DFT results

the dissociation step *CH<sub>3</sub>CH → *CH<sub>3</sub> + *CH on the (10-15) facet of Ru was studied in r²SCAN+rVV10//rev-vdW-DF2 (remark: the same calculation in rev-vdW-DF2 missed its lab check), where its energy barrier for the surface reaction from the adsorbed initial state equals 0.92 eV.
CCHCHC(O)CHC* → CCHC(O)CHCC* + H* on Mo(110) was studied in r²SCAN+rVV10//rev-vdW-DF2 (remark: the same calculation in rev-vdW-DF2 missed its lab check), where its energy barrier for the surface reaction from the adsorbed initial state equals 0.88 eV.
Within optB88-vdW//rev-vdW-DF2, CH<sub>2</sub>C(CH)O* → CH<sub>2</sub>C(C)O* + H* on Rh(111) (remark: the same calculation in rev-vdW-DF2 missed its lab check) is found to have an energy barrier for the surface reaction from the adsorbed initial state of 0.47 eV.
AlHF<sub>2</sub>* → AlHF* + F* on Ir(111) was studied in RPBE//rev-vdW-DF2 (remark: a bond is so stretched that an adsorbate may be little more than its pieces; the barrier may be too low, as DFT didn't follow the whole path; the barrier may be far too high, as the path may not begin at the reactant's lowest pose), where its energy barrier for the surface reaction from the adsorbed initial state equals 2.64 eV.
TiCl* → Ti* + Cl* on Si-terminated TiSi<sub>2</sub>(111) in the C54 structure was studied in RPBE//rev-vdW-DF2, where its energy barrier for the surface reaction from the adsorbed initial state equals 1.39 eV.